{"formula": "Ag3K2RbP2", "sg": "R-3m", "xc": "strained cells' stresses (r²SCAN+rVV10)", "P-wave modulus (AMSET input) [GPa]": 51}
{"formula": "CuPt-ordered GaInP2", "sg": "R3m", "xc": "perturbation theory (r²SCAN)", "ε∞ used in AMSET": 9.6}
{"formula": "Al3SmSrO7", "sg": "Cmm2", "xc": "HSE06", "remark": "4f levels left out", "computed E_gap [eV]": 5.96}
{"formula": "rock salt HfC", "sg": "Fm-3m", "xc": "r2SCAN", "crystal density [g/cm³]": 12.66, "energy above the lowest-energy combination of other phases [meV per atom]": -80, "cohesive energy Ec [eV per atom]": 8.12, "total DOS at the Fermi energy [per eV per atom]": 0.11, "expt.": "density = 12.3 g/cm³ (fcc), cohesive energy = 8.225 eV per atom (NaCl type)"}